DFT results

compound & space group & system & method & remark & result \\
\hline
reaction of PO(OH)2-OPO(OH)2 (phosphosilicate glass model cluster) with HF2⁻ in water to break the P–O bond & - & with 3 extra explicit water molecules and 1 M etchant, via an associative route other than the lowest route identified & PBE0-D3(BJ)/SMD//B3LYP-D4 & this method missed its lab check & largest free energy barrier at 25 °C measured from the reactants or any preceding minimum 104.7 kJ/mol \\
reaction I2* → 2 I* on Ni-terminated δ-Ni2Si(100) (axes b < a < c) & - & - & r2SCAN+rVV10//rev-vdW-DF2 & the same calculation in rev-vdW-DF2 missed its lab check; the saddle is mainly another motion than the bond's breaking; a reactant or product has no intact minimum & transition-state level on the energy profile, with the gas-phase reactant as zero -1.51 eV \\
α-cristobalite SiO2(101) slab terminated by 2.4 Me3SiO and 2.4 OH groups per nm² of surface & - & Al atom (bonded to 3 C, and to O of the surface) of intact adsorbed AlMe3, areal coverage of 0.61 per square nanometer & PBEsol ΔSCF on r2SCAN+rVV10 geometries & not checked against measurements; one of several forms of this termination & XPS chemical shift of Al 2p3/2 with respect to Al bound to 3 C in gaseous trimethylaluminium -2.19 eV \\
HZO & P-1 & Mg(Zr), alloy with an ordered atomic arrangement & DFT (r2SCAN) & - & Mg–O nearest-neighbour bond length for charge 0 2.05 angstrom; off-center displacement of Mg (charge state 0) 0.24 angstrom; Mg–O nearest-neighbour bond length for charge -1 2.01 angstrom; off-center displacement of Mg (charge state -1) 0.18 angstrom \\
beta-nickel monoaluminide & - & Cd(Ni) & DFT (PBEsol) & not checked against measurements & change in defect formation energy at -1.5% volumetric strain under hydrostatic deformation 184 meV; change in defect formation energy at +1.5% volumetric strain under hydrostatic deformation -178 meV; ΔEf at -2% biaxial strain in the (001) plane 171 meV; ΔEf at +2% biaxial strain in the (001) plane -167 meV; strain-induced shift in formation energy, uniaxial stress along [100], ε = -1% 25 meV; strain-induced shift in formation energy, uniaxial stress along [100], ε = +1% -26 meV \\
rhombohedral molybdenum disulfide & - & Na(Mo) & r2SCAN+rVV10 with HSE06 band edges & such peaks were too low in GaN & PL peak position for radiative hole capture by the -2 charge state 0.82 eV \\
WBr5 + Si2H6 → W(SiH3)Br4 + SiH3Br (silylation, gas phase) & - & - & ωB97M-V//ωB97X-D3(BJ) & not checked against measurements; strong spin-orbit coupling is left out & ΔH‡ (298 K, doublet path, vs. separated reactants) 106.3 kJ/mol \\
an isolated pair of neutral Mn and Re atoms & - & lowest electronic state found, classical scattering by the repulsive part of the potential, Re striking Mn at rest, by laboratory energy & scalar-relativistic r2SCAN & not checked against measurements & nuclear stopping cross-section εn at an incident energy of 439 eV 596 eV Å²; nuclear stopping cross-section εn at an incident energy of 1317 eV 1200 eV Å²; nuclear stopping cross-section εn at an incident energy of 4389 eV 2360 eV Å²; nuclear stopping cross-section εn at an incident energy of 13168 eV 3930 eV Å² \\
TaN & P-6m2 & B trapped at a vacancy of Ta, B next to 2 N, including the vacancy's formation, B taken from B2H6 with release of H2, removed Ta referred to the pure element & r2SCAN+rVV10 on rescaled r2SCAN geometries & not checked against measurements & dissolution energy neglecting zero-point vibrations 5.30 eV; E_sol incl. r2SCAN ZPE 4.99 eV \\
wet-etch step in which aqueous HF2⁻ and NH4⁺ together break the W-O bond of the WO3 model WO2(OH)-OWO2OH & - & explicit solvation by 3 further H2O, 1 mol/L etchant with its constituents already together, a pathway other than the lowest identified, initiated by coordination of the new group to the metal & ωB97M-V/SMD//B3LYP-D4 & this method missed its lab check; the metal has fewer neighbors than in many solids, so may react far more easily than its film; the metal may hold too few waters; ωB97M-V's barriers on metals are below measured ones; forms with a further bridge, which can be much lower, were left out & largest free energy barrier at 25 °C measured from the reactants or any preceding minimum 51.2 kJ/mol \\
product complex of the gas-phase silylation MoH2Cp2 + SiH4 → MoH2(SiH3)Cp + CpH & - & in the singlet electronic state & r2SCAN-D4//ωB97X-D3(BJ) & not checked against measurements & relative enthalpy at 298 K (vs. separated reactants) -1.0 kJ/mol \\
amorphous In-Ga-Zn-O (In:Ga:Zn = 2:2:1) & - & O atom (bonded to 2 In and 1 Ga; 3.95 Å from the defect) at interstitial H (charge +1; as a hydroxyl; nearest metals In at 2.4 Å, In at 2.6 Å, Ga at 2.7 Å, In at 3.1 Å and In at 3.3 Å) & DFT (r2SCAN) & not checked against measurements; a learned potential made the glass; includes a lasting rearrangement of the glass; without the cell's charged background, about 0.2 eV higher per unit of positive charge; with the core hole its sign may differ & initial-state O 1s core-level binding energy shift relative to the O average in the defect-free film 0.04 eV; initial-state O 1s core-level binding energy shift relative to the same atom in the defect-free structure 0.14 eV \\
silicon & Fd-3m & primary knock-on silicon atom, E_PKA = 13.1 eV, one run, T = 0 K, 144 atoms, CN = 4 (Si), initial velocity along [-0.46 -1 -0.53], 60° off the PKA→bonded neighbor vector, impact parameter b = 0.8 Å to Si 4.4 Å ahead & RPBE on r2SCAN geometries & not checked against measurements & trajectory's peak potential energy above that of the defect-free crystal 10.15 eV \\
NH2 adsorbed on hydroxylated bixbyite In2O3(111), with 3.4 bridging OH per nm² & - & coverage 0.56 per nm², intact & r2SCAN+rVV10 & a self-trapped state could be lower; the gap nearly closes, so it's sensitive to the cell and method; a bond of the surface opens & q_ads (Bader, net) 0.22 e; vacuum level shift upon adsorption -0.45 eV; magnitude of the net Hirshfeld spin moment on the adsorbate 0.01 μ_B \\
2H-WSe2 & P63/mmc & Ce on W's site & r2SCAN+rVV10 & this charge state isn't settled & QTAIM charge of the Ce atom with the defect in the 0 charge state 1.57 e \\
complexation equilibrium [Co(H2O)6]²⁺(aq) + C6H5O7³⁻(aq) ⇌ [Co(C6H5O7)(H2O)3]⁻(aq) + 3 H2O & - & ligand, in any protonation state: citrate & PBE0-D3(BJ)/SMD//B3LYP-D4 with no outer waters & the same calculation in ωB97M-V/SMD missed its lab check; the method's mean absolute error on like measurements is 8.8 log units & log K for binding at 25 °C 21.6 \\